Computed values

β-Ga2O3 [C2/m], Sr on Ga's site, on the Ga site with 6 O neighbours at a mean 2.00 Å, net spin 1 μB at charge 0 and 0 μB at charge -1 by HISS (remark: the same atoms are lower as another defect; such values missed their lab check) -> photon energy of vertical emission on electron capture at charge 0, if radiative 2.48 eV, vertical defect-to-conduction-band transition energy, initial charge -1 5.20 eV